compound	case	theory	remark	result
oxidation of the Si-Si linkage in Si(SiH3)(OH)2-SiH3 (a molecular model of silicon) in aqueous media with H2O2 as the oxidant	3 more waters included explicitly, 1 mol dm⁻³ etchant, oxidation proceeds stepwise	ωB97M-V/SMD//B3LYP-D4	this method missed its lab check; in ωB97M-V/SMD it lies below a neighboring minimum, so is no barrier from that side	Gibbs energy of the first transition state relative to the separated reactants (Si-O forms and H transfer, 25 °C) 68.0 kJ/mol
Si	arsenic-vacancy complex (V_{Si}–As_{Si}), net magnetization 1 μB (q = 0), 0 μB (q = -1)	HISS	the spin is unsure	mass-weighted displacement ΔQ between the charge states (0/-1) 4.35 amu^½ Å; largest displacement of an atom between the charge states (0/-1) 0.45 Å
heavily cadmium-doped InAs (F-43m, 1.1×10²¹ dopant atoms/cm³ on 6.25% of the indium sites)	regular array of uncharged dopant atoms, r2SCAN+rVV10-optimized cell of the undoped host, spin-orbit effects omitted	HSE06 on r2SCAN geometries	not checked against measurements	band velocity relative to the undoped band's (corrected for the array's band folding, at the Fermi surface) 1; spectral weight kept by the unfolded band (at the Fermi surface) 89 %; share of the band on Cd (at the Fermi surface) 3.9 %; share of the band on the replaced atom before doping (at the Fermi surface) 1.7 %
gas-phase ion-pair formation e⁻ + Mo(EtCp) → Mo⁺ + EtCp⁻ + e⁻	-	r2SCAN-D4//ωB97X-D3(BJ)	not checked against measurements	thermochemical threshold energy at 0 K 7.89 eV
0°-aligned CdBr2-on-InSe heterobilayer in the AbbA CaB registry	stacking written from the bottom layer up, anion sites capitalized, lattice mismatch fully accommodated by strain	HSE06-D3(BJ) on r2SCAN+rVV10 geometries	not checked against measurements	electrostatic potential step (vacuum above minus below) 64.2 mV
slab model of the orthorhombic Pca21 ZrO2 (001) surface (free-standing, 4 cation layers)	polar along c, F⁻ addition (positive face) paired with O-to-F exchange (negative face), 1 of each per cell, in-plane area 27 Å²	LDA on r2SCAN+rVV10 geometries	not checked against measurements	surface energy (mean of both faces, relative to the crystal and free HF and H2O at 0 K) 1.09 J/m²; energy relative to the bulk monoclinic (P21/c) phase and free HF and H2O at 0 K 494.6 meV per cation; energy of the crystal that it was cut from relative to the bulk monoclinic (P21/c) phase 40.1 meV per cation; vacuum level at the polarization's positive face minus that at its negative face -1.06 eV
TiO2 in its rutile form	(101) film at -0.5% biaxial strain, space group P21/c, the ideal rutile cell's axes, single domain at 0 K and fixed strain	r2SCAN+rVV10 with PBEsol's Born charges and ε∞	this method missed its lab check; undoped rutile TiO2 comes out much too soft	permittivity between fields of ±1 MV/cm (normal to the film) 261; polarization induced by 1 MV/cm (normal to the film) 23.02 μC/cm²; energy density stored at 1 MV/cm (normal to the film) 10.02 J/cm³
InGaZnO4:Lu (R3m, 25% substitution on the In site, [Lu] = 3.1×10²¹ cm⁻³)	host crystal with unmixed Ga and Zn layers at its undoped r2SCAN lattice constants, regularly spaced neutral dopants, without spin-orbit effects	r2SCAN meta-GGA	not checked against measurements	dopant scattering potential for electrons (rms matrix element times cell volume, between states 1.12 Å⁻¹ apart and 2.69 eV from the band edge) 11 eV Å³
bare (0001) face of ruthenium	HfCl4 adsorbed on a full inhibitor layer of butanal (bound by butanal → C4H7O* + ½ H2; 3.8 per nm²), less one molecule per cell,, cell footprint 1.57 nm²	transition-state theory on r2SCAN+rVV10	not checked against measurements; the inhibitors move aside, over an unknown barrier; with estimated vibrations	Arrhenius activation energy of molecular desorption (250 °C) 2.52 eV; log10 of the prefactor of molecular desorption in s⁻¹ (250 °C) 17.6; log10 of the rate constant of molecular desorption in s⁻¹ (150 °C) -12.4; log10 of the rate constant of molecular desorption in s⁻¹ (250 °C) -6.7; log10 of the rate constant of molecular desorption in s⁻¹ (350 °C) -2.8
isolated neutral Mg–Br atom pair	energies in the center-of-mass system, collision at zero impact parameter, lowest state found	scalar-relativistic PBE0	not checked against measurements; the basis may hold a barely bound electron too tightly	distance of closest approach (at 300 eV) 0.697 Å
perovskite SrTiO3 with 1 Ti replaced by Hf in a supercell of 4 formula units	P4 phase, (001) film, biaxial strain of -3%, a ≤ b in pseudocubic notation	r2SCAN+rVV10	not checked against measurements; for one orientation of the dopants; omits the quantum motion that keeps real SrTiO3 non-polar; includes local shifts around the defects	mean polar displacement of Ti along a 0.000 Å; mean polar displacement of Ti along b 0.000 Å; mean polar displacement of Ti along c 0.115 Å
bare amorphous InGaZnO4 substrate	surface In atom (bonded to 4 O, and to Cl of the adsorbate; 1.2 Å below the adsorbate-free surface's top heavy atom) beside intact adsorbed TiCl4, 0.86 nm⁻² coverage	r2SCAN on r2SCAN+rVV10 geometries	one small patch, and a learned potential made the glass	Bader charge of In (ground state) 1.84 e; Bader charge of In (with the core hole, counting its charge) 2.27 e
gas-phase reaction TeH(iBu) → TeH2 + Me2C=CH2	-	r2SCAN-D4//PBE0-D3(BJ)	not checked against measurements	activation enthalpy at 298 K (one step) 186.3 kJ/mol
the aqueous cleavage of the Si-N bond of Si(NH2)3-NHCH3 (a cluster model of SiCN) by OH⁻	3 further explicit waters, etchant at 1 mol/L, associative path	DLPNO-CCSD(T)/CBS//B3LYP-D4 plus ωB97M-V/SMD solvation	this method missed its lab check; the change with temperature is unreliable; ωB97M-V's Si-N barriers are far below those from measured etch rates	log10 of the Eyring rate per bond in s⁻¹ (80 °C, 1 mol/L of etchant) -0.6
gaseous Se(OH)2	name: dihydroxoselenium	binary-encounter-Bethe (BEB) theory on Hartree-Fock orbitals with an ωB97M-V threshold	not checked against measurements	peak total electron-impact ionization cross section 7.19 Å²; electron energy at the peak of the ionization cross section 80 eV
carbon in place of silicon close to where SiO2 meets the polar surfaces of the 4H polytype of SiC	0.8 Å into the 4H-SiC from interface 1, the Si face, (0001), of 4H-SiC against SiO2, at a site bonded to 3 C + 1 O	r2SCAN meta-GGA	one site in one model; one charge is only metastable; not converged with the cell's size; the same calculation in HSE06 missed its lab check	transition level above valence band of 4H-SiC (-1/-2) 2.61 eV